First-principles data

| compound | functional | height of Nb above the clean surface's top atoms [Å] | displacement of Nb from the lattice site [Å] | distance from Nb to the nearest Ta [Å] | Bader charge of Nb [e] | largest displacement of a host atom [Å] |
|---|---|---|---|---|---|---|
| Nb substituting for one Ta atom in the first layer of the Ta(110) surface | rev-vdW-DF2 | 0.03 | 0.03 | 2.80 | -0.01 | 0.03 |